{"formula": "monoclinic ZrO2", "sg": "P21/c, monoclinic", "case": "gallium–nitrogen defect pair (GaZr–NO), charge -1, spin 1/2, on the O site with 3 Zr at a mean 2.09 Å, about C1 symmetry, nucleus: Zr with 6 O at 2.04 to 2.27 Å and 1 N at 2.20 Å, 2.2 Å from the atom with the most spin", "xc": "DD-PBE0 on HSE06 geometries", "remark": "this charge is never the stable one; the isotropic part lacks core polarization", "⁹¹Zr anisotropic hyperfine coupling constant b (A∥ = a + 2b) [MHz]": -1.05}
{"formula": "α-AlF3", "sg": "R-3c", "case": "interstitial Mn", "xc": "r2SCAN with HSE06 band edges", "remark": "a lower state may be missing; a further charge may be stable; the carriers may be the host's own; a charge may not be stable; the guest may have taken a host atom's site", "maximum stable charge state [e]": 4}
{"formula": "zinc-blende GaP", "sg": "F-43m, cubic", "case": "palladium incorporated on the gallium sublattice (PdGa), charge 0, spin 3/2, about Td symmetry, nucleus: P with 4 Ga at 2.36 to 2.37 Å, 5.94 Å from the atom with the most spin, mean of 12 alike", "xc": "DFT-HSE06", "remark": "the ground state is unsure; the isotropic part lacks core polarization", "isotropic ³¹P hyperfine coupling constant [MHz]": 14.3, "³¹P anisotropic hyperfine coupling constant b (A∥ = a + 2b) [MHz]": 3.94}
{"formula": "In_Hf near the a-HfO2/a-InGaZn4O7 interface", "case": "6.0 Å inside a-HfO2 from interface #2, 6 oxygen neighbours, Fermi level at the amorphous InGaZn4O7 VBM, relative to bulk tetragonal In and hcp Hf", "xc": "DFT-HSE06", "remark": "one site in one model; a hybrid's energy for a metal is a doubtful reference; not checked against measurements", "E_f (q = +1) [eV]": 6.14, "E_f (q = 0) [eV]": 8.21, "E_f (q = -1) [eV]": 9.49}
{"formula": "gas-phase ligand-exchange reaction TaHI4 + AlH3 → TaH2I3 + AlH2I", "xc": "transition-state theory with Eckart tunneling on ωB97M-V//ωB97X-D3(BJ)", "remark": "not checked against measurements; in ωB97M-V at 300 °C it's limited by collisions, so only an upper bound; overstated, as the saddle lies below the reactants", "log10 of the ratio of reaction rate to collision rate at 100 °C in the high-pressure limit": 0.0, "log10 of the ratio of reaction rate to collision rate at 200 °C in the high-pressure limit": 0.0, "log10 of the ratio of reaction rate to collision rate at 300 °C in the high-pressure limit": 0.0, "log10 of the ratio of reaction rate to collision rate at 400 °C in the high-pressure limit": 0.0}
{"formula": "third transition state in the aqueous cleavage of the Si-N bond of Si(NH2)3-NH2 (a cluster model of silicon nitride) by acid hydrolysis with H3O⁺", "case": "6 further explicit waters, etchant at 1 mol/L, associative path; at this point: 2 H transfers", "xc": "ωB97M-V/SMD//B3LYP-D4", "Wiberg bond index of the Si–N bond to the leaving group": 0.38, "IAO atomic charge at the Si centre [e]": 1.73, "charge of the departing N atom in the intrinsic atomic orbital basis [e]": -0.77}
{"formula": "regular Si-Si bond near the interface of SiO2 on relaxed Si0.25Ge0.75(001)", "case": "1.3 Å into the Si0.25Ge0.75 from interface 2, at a site bonded to 1 Ge + 2 O + 1 Si", "xc": "DFT-HSE06", "remark": "one site in one model; shallow levels aren't counted", "lowest-energy charge state over the entire Si0.25Ge0.75 bandgap [e]": 0.00}
{"formula": "Si3Ge (P-4m2) with Te on 1.04% of the Si sites (3.8×10²⁰ cm⁻³)", "case": "ordered alloy, periodic array of neutral dopants, site beside 2 Si and 2 Ge, at the undoped r2SCAN lattice, site symmetry mm2, no spin-orbit coupling", "xc": "TASK on r2SCAN geometries", "remark": "not checked against measurements; another form is close in energy, and other methods may prefer it; the sampled k-points may miss some valleys", "E_F relative to the CB edge (undoped host, equal number of excess electrons, jellium countercharge) [eV]": 0.463}